Simulation summary

At the r2SCAN+rVV10 level, the Fe(110)–HfGeO4(001) interface shows an equilibrium interface separation deq of 1.22 Å. According to r2SCAN+rVV10, the Rh(001)–Pb-ended PbTiO3(100) interface has an equilibrium interface separation deq of 2.23 Å. According to r2SCAN+rVV10, the Rh(111)–MgAl2O4(001) interface has an equilibrium interface separation deq of 2.34 Å. According to r2SCAN+rVV10, Sc(0001) on YF3(111) (β-YF3 structure) has an equilibrium interface separation deq of 1.26 Å. According to r2SCAN+rVV10, Nb(110) on ZrO2(001) (baddeleyite structure) has an equilibrium interface separation deq of 1.42 Å. According to r2SCAN+rVV10, the Ta(110)–Zr-ended SrZrO3(010) interface has an equilibrium interface separation deq of 2.22 Å. According to r2SCAN+rVV10, the Ni(001)–Nb2O5(100) interface has an equilibrium interface separation deq of 1.68 Å. According to r2SCAN+rVV10, the V(110)–tetragonal zirconia-type ZrO2(101) interface has an equilibrium interface separation deq of 1.30 Å. At the r2SCAN+rVV10 level, the Ag(001)–La-ended La2SiO5(010) interface shows an equilibrium interface separation deq of 2.43 Å. At the r2SCAN+rVV10 level, the Mo(110)–Y2Si2O7(110) interface shows an equilibrium interface separation deq of 1.99 Å. At the r2SCAN+rVV10 level, the Ni(111)–CaO(001) interface shows an equilibrium interface separation deq of 2.45 Å. According to r2SCAN+rVV10, Pt(001) on ThO2(110) (fluorite structure) has an equilibrium interface separation deq of 2.26 Å. According to r2SCAN+rVV10, the Pt(001)–La2SiO5(100) interface has an equilibrium interface separation deq of 2.20 Å. At the r2SCAN+rVV10 level, the Cr(110)–polar orthorhombic hafnia-type HfO2(110) interface shows an equilibrium interface separation deq of 1.44 Å. According to r2SCAN+rVV10, the Cr(110)–TiO2-ended BaTiO3(001) interface has an equilibrium interface separation deq of 1.63 Å. According to r2SCAN+rVV10, Ir(111) on Nb2O5(100) (B-type pentoxide structure) has an equilibrium interface separation deq of 2.03 Å. At the r2SCAN+rVV10 level, the Ir(001)–YAlO3(001) interface shows an equilibrium interface separation deq of 1.71 Å. At the r2SCAN+rVV10 level, Fe(110) on ZrO2(110) (polar orthorhombic hafnia structure) shows an equilibrium interface separation deq of 1.78 Å. According to r2SCAN+rVV10, the In(101)–MgO(001) interface has an equilibrium interface separation deq of 3.01 Å. At the r2SCAN+rVV10 level, the V(110)–NaTaO3(010) interface shows an equilibrium interface separation deq of 1.73 Å. According to r2SCAN+rVV10, the Pt(001)–MgO(001) interface has an equilibrium interface separation deq of 2.43 Å. At the r2SCAN+rVV10 level, Rh(001) on HfO2(210) (polar orthorhombic hafnia structure) shows an equilibrium interface separation deq of 1.67 Å. At the r2SCAN+rVV10 level, the Rh(001)–BeO(11−20) interface shows an equilibrium interface separation deq of 2.14 Å. According to r2SCAN+rVV10, the Pd(001)–Pb-ended PbTiO3(100) interface has an equilibrium interface separation deq of 2.29 Å.